Calculations on MoO₂F [P3₁21] with r²SCAN+rVV10 yield a transport spin polarisation Pt (negative for minority spin) of 0.00 %, an rms group velocity of electrons at the Fermi energy of 5.48 10⁵ m/s, a min. plasma freq. over all directions of 3.52 eV, a ρ × λ of 17.2 10⁻¹⁶ Ω m², a ρλ along the best axis of 15.4 10⁻¹⁶ Ω m² and a ρ0λ along the worst transport axis of 22.7 10⁻¹⁶ Ω m².
With r²SCAN+rVV10, we obtain for GeIrSe(010) [P2₁/c] a surface formation energy of 1.6 J/m².